{"compound": "nickel", "system": "film, in (0001) orientation,, t ≈ 12 Å, outermost Ni atoms replaced with Au", "method": "r²SCAN", "net magnetic moment μ [μB/atom]": 0.43}